Computed values

Sc adatom on the Si-terminated ScSi(110) surface (CrB structure), ideal cut, lowest-energy termination | GGA-PBEsol (remark: not checked against measurements; uses lower magnetic states in which it wasn't relaxed; this ideal face wouldn't be stable in equilibrium) | E_f^eff at 300 °C (relative to stoichiometric bulk) 0.02 eV
the Si vacancy on Si/Ti-terminated C49 TiSi2(001), ideal cut | RPBE (remark: not checked against measurements; this ideal face wouldn't be stable in equilibrium) | E_f^eff at 300 °C (relative to stoichiometric bulk) 0.83 eV
vacancy formed by removing one surface Al atom from Al-terminated C2/m Al8Mo3(201), top atoms shifted to the lowest form found in the cut's own cell, cell with β = 101° | GGA-PBEsol (remark: not checked against measurements; its lowest form is 3 × Al vacancy plus 2 × Al adatom; a lower form of the defect may exist; may depend on the cell's size; this form of the face wouldn't be stable in equilibrium) | E_f^eff at 300 °C (relative to stoichiometric bulk) 0.09 eV
the Al adatom on Al-terminated fluorite PtAl2(111), ideal cut, lowest-energy termination | GGA-PBEsol (remark: not checked against measurements) | E_f^eff at 300 °C (relative to stoichiometric bulk) 0.25 eV
the Sc vacancy on Al-terminated L12 Al3Sc(210), ideal cut, lowest-energy termination | RPBE (remark: not checked against measurements; its lowest form is Al vacancy plus Sc vacancy plus Al adatom; a lower form of the defect may exist; this ideal face wouldn't be stable in equilibrium) | E_f^eff at 300 °C (relative to stoichiometric bulk) 0.57 eV
adatom of aluminum on the Al–Ru-terminated (103) facet of Ru2Al3 in the Os2Al3 structure, ideal cut, lowest-energy termination | RPBE (remark: not checked against measurements; uses lower magnetic states in which it wasn't relaxed) | E_f^eff at 300 °C (relative to stoichiometric bulk) 0.35 eV
Al5W in P6_322, aluminum vacancy (VAl) | r²SCAN (remark: this method missed its lab check on diffusion in compounds) | effective energy of formation of the defect at 300 °C, stoichiometric crystal 1.46 eV
the Pd vacancy on Pd/Si-terminated Fe2P-type Pd2Si(11-21), top atoms shifted to the lowest form found in the cut's own cell | RPBE (remark: not checked against measurements; the crystal distorts easily, so it may depend on the cell) | E_f^eff at 300 °C (relative to stoichiometric bulk) 0.59 eV
Ta surface vacancy on CuAl2-structured Ta2Si(101) with mixed Si–Ta termination, ideal cut, lowest-energy termination | r²SCAN (remark: not checked against measurements; uses lower magnetic states in which it wasn't relaxed; this ideal face wouldn't be stable in equilibrium) | E_f^eff at 300 °C (relative to stoichiometric bulk) 0.10 eV
adsorbed Si atom on Si-terminated NiSi(011) (MnP structure), ideal cut, lowest-energy termination | GGA-PBEsol (remark: not checked against measurements) | E_f^eff at 300 °C (relative to stoichiometric bulk) 0.15 eV
Mo adatom on Al-terminated A15 Mo3Al(111), ideal cut, lowest-energy termination | RPBE (remark: not checked against measurements; its lowest form is Mo on Al's site plus Al adatom; uses lower magnetic states in which it wasn't relaxed; this ideal face wouldn't be stable in equilibrium) | E_f^eff at 300 °C (relative to stoichiometric bulk) -0.03 eV
the Y adatom on Y-terminated CrB-type YSi(010), ideal cut, lowest-energy termination | RPBE (remark: not checked against measurements; uses lower magnetic states in which it wasn't relaxed; this ideal face wouldn't be stable in equilibrium) | E_f^eff at 300 °C (relative to stoichiometric bulk) 2.33 eV